low quartz (SiO2), N_O-Hf_Si complex, q = +1, S = 1, approximate C1 symmetry
functional: HSE06
integrated spin density summed over all Hf sites: -0.02 electrons
integrated spin density summed over all N sites: 1.84 electrons
integrated spin density summed over all O sites: 0.16 electrons
integrated spin density summed over all Si sites: 0.01 electrons

Nb-segregated Ru(0001)/3C-SiC(111) coincidence interface, Si-terminated, Ru-site substitutional solute 1.2 Å off the interface plane, 1 solute per 0.76 nm², 4:3 surface-cell ratio, 30° in-plane rotation, SiC under 1.4% and 1.4% strain
functional: r2SCAN
remark: not checked against measurements; an idealized interface, with no sites tried inside the SiC
segregation energy ΔE_seg from a bulk Ru substitutional site (negative if bound): 0.32 eV

amorphous In-Zn mixed oxide with a molar In-to-Zn ratio of 2:1, In atom (bonded to 6 O; 3.74 Å from the defect) at an O vacancy (charge +2; the missing O was bonded to 3 In and 1 Zn; nearest metals Zn at 2.0 Å, In at 2.4 Å, In at 2.5 Å, In at 2.6 Å and In at 3.3 Å)
functional: r2SCAN
remark: such values missed their lab check, which had only other elements; a learned potential made the glass
quadrupole coupling constant C_Q of ¹¹⁵In: -109 MHz
quadrupolar asymmetry parameter ηQ: 0.72

bare monoclinic ZrO2(-111), C atom (in C12H29N3Ta; bonded to N and 3 C) of reacted Ta(NtBu)(NEt2)3 (split into C12H29N3Ta (on O and Zr) and C4H10N (on Zr)), coverage 0.56 per nm²
functional: r2SCAN ΔSCF on r2SCAN+rVV10 geometries
remark: not checked against measurements; other products may be lower
core-level C 1s binding-energy shift (relative to C bonded to N and 3 C in gaseous Ta(NtBu)(NEt2)3): 0.33 eV
initial-state part of the C 1s shift (relative to C bonded to N and 3 C in gaseous Ta(NtBu)(NEt2)3): 1.30 eV
final-state (screening) part of the C 1s shift (relative to C bonded to N and 3 C in gaseous Ta(NtBu)(NEt2)3): -0.97 eV